Calculated properties

tetragonal MnCu2SiSe4 [No. 121] | DFT-r2SCAN | shear modulus: 25.5 GPa | Young's modulus: 67.9 GPa | Poisson ratio: 0.33 | density: 5.04 g/cm³ | hydrostatic bulk modulus: 68.0 GPa | universal anisotropy index: 0.79
monoclinic PaTm2Tl2Se6 [No. 12] | r2SCAN+rVV10 shifted to the HSE06 gap | refractive index at long wavelengths: 2.43 | electronic permittivity: 5.89 | refractive index at 589 nm: 2.60 | birefringence at long wavelengths: 0.037 | birefringence at 589 nm: 0.110 | onset of direct absorption at 1 per μm: 2.23 eV
orthorhombic Mn3GeC [No. 63] | DFT-r2SCAN | states at the Fermi level: 0.37 per eV per atom
tetragonal BiSn4Pd3Sr2 [No. 115] | DFT-r2SCAN | states at Fermi level with spin-orbit coupling: 0.37 per eV per atom
orthorhombic In3CuSr4 [No. 25] | DFT-r2SCAN | absorption of a small sphere in water (400 to 700 nm): 32 μm²/μm³ | absorption of a small sphere in water (700 to 1350 nm): 8.3 μm²/μm³
TlInS2-III [P63/mmc] | DFT-r2SCAN | nearest neighbours (In–S): 2.65 Å | nearest neighbours (Tl–S): 3.21 Å
trigonal IrNpSrO6 [No. 163] | r2SCAN+U | calculated band gap: 0.5 eV
cubic Sn12YbNa10 [No. 217] | DFT-r2SCAN | energy above hull: 0.0 meV/atom | cohesive energy: 2.59 eV/atom | density: 4.33 g/cm³ | formation energy with spin-orbit coupling: -0.329 eV/atom
monoclinic Cd3CuCl8 [No. 12] | r2SCAN+rVV10 | magnetic moment: 0.0 μB per atom
monoclinic CdHgPCl2 [No. 12] | r2SCAN+rVV10 | electron density of states mass: 0.63 m_e | effective density of conduction states at 300 K: 1.3e+19 per cm³ | distance to the next conduction band: 1.13 eV | hole mass: 0.84 m_e | hole density of states mass: 2.5 m_e | effective density of valence states at 300 K: 1e+20 per cm³
C13H12Cl2N4OPb [P-1] | DFT-HSE06 | calculated band gap: 3.2 eV
monoclinic PuRb2Br4Cl2 [No. 12] | DFT-HSE06 | calculated band gap: 2.3 eV
triclinic C12H11ClO4S [No. 2] | r2SCAN+rVV10 | field gradient Vzz (S): -20.2 ×10²¹ V/m² | field gradient's asymmetry (S): 0.23 | quadrupole coupling size (S): 33.9 MHz | highest NQR line (S): 17.1 MHz | field gradient Vzz (Cl): 34.7 ×10²¹ V/m² | field gradient's asymmetry (Cl): 0.10
rhombohedral Pt3Mg2O8 [No. 166] | DFT-r2SCAN | nearest neighbours (Pt–O): 2.00 Å | nearest neighbours (Mg–O): 2.13 Å
Ag2(NO3)Cl [Pnma] | DFT-r2SCAN | gap slope with pressure: -69.4 meV/GPa | calculated gap slope with log volume: 2.69 eV | hydrostatic bulk modulus: 38.8 GPa
tetragonal In2PoSe2 [No. 109] | r2SCAN+rVV10 | nearest neighbours (In–Se): 2.60 Å | nearest neighbours (In–Po): 2.83 Å
monoclinic C10H18N2O7 [No. 7] | r2SCAN+rVV10 shifted to the HSE06 gap | refractive index at long wavelengths: 1.62 | electronic permittivity: 2.61 | refractive index at 589 nm: 1.63 | birefringence at long wavelengths: 0.063 | birefringence at 589 nm: 0.067 | Abbe number: 69
Y6Ge2TeS3 [C2/m] | DFT-r2SCAN | states at the Fermi level per eV per atom of its element (Y 4d): 0.45 | states at the Fermi level per eV per atom of its element (Ge 4s): 0.002 | states at the Fermi level per eV per atom of its element (Ge 4p): 0.11 | states at the Fermi level per eV per atom of its element (Te 5s): 0.003 | states at the Fermi level per eV per atom of its element (Te 5p): 0.079 | states at the Fermi level per eV per atom of its element (S 3p): 0.046
orthorhombic MgCa3O4 [No. 65] | DFT-r2SCAN | electron mass (along b): 0.53 m_e | electron mass (along c): 0.73 m_e | electron mass (along a): 0.80 m_e
monoclinic Ir3Co5 [No. 15] | DFT-r2SCAN | states at the Fermi level: 0.90 per eV per atom
rhombohedral Ga4Pd3Ni [No. 146] | DFT-r2SCAN | reflectance (450 nm): 53 % | reflectance (550 nm): 59 % | reflectance (633 nm): 59 % | reflectance (650 nm): 58 %
monoclinic Fe4NiMgO8 [No. 12] | r2SCAN+U | volume: 10 Å³ per atom
La2Mn2Cu15 [R-3m] | DFT-r2SCAN | plasma frequency: 2.70 eV | rms Fermi velocity: 2.68 ×10⁵ m/s | resistivity times mean free path: 20.0 ×10⁻¹⁶ Ω m² | lowest plasma frequency: 2.60 eV | highest plasma frequency: 2.75 eV | resistivity times mean free path along best axis: 19.2 ×10⁻¹⁶ Ω m²
rhombohedral Bi3TmTl4S8 [No. 166] | r2SCAN+rVV10 shifted to the HSE06 gap | refractive index at 589 nm (across c): 3.92 | refractive index at 589 nm (along c): 4.12